Calculated properties

Task: estimate the PBEsol result for Mn3CuAs2 [P4mm].
Answer: mean atomic volume 13 Å³/atom

Q: What does PBEsol give for Al2N3Sc [P63mc]?
A: The mean atomic volume is 12 Å³/atom.

Q: What does PET-OMat-S (machine-learned potential) give for TiSi4C5 [R3m]?
A: The mean atomic volume is 11 Å³/atom.

Q: What does Stillinger-Weber (force field) give for Cd4Te5Zn [Imm2] (-3% biaxial strain in the (001) plane)?
A: The mean atomic volume is 32 Å³/atom.